DFT results

Crystal & Symmetry & Theory & Net moment [μB/atom] \\
\hline
PtF$_4$ (platinum tetrafluoride) & Fdd2, no. 43 & r²SCAN+rVV10 & 0.0 \\
thiospinel CuTi2S4 & Fd-3m & r²SCAN+rVV10 & 0.1 \\